Calculated properties

| Crystal | Space group | Theory | avg. m_h* [m_0] |
|---|---|---|---|
| rubidium auride | Pm-3m | PBE, averaged at 300 K | 0.23 |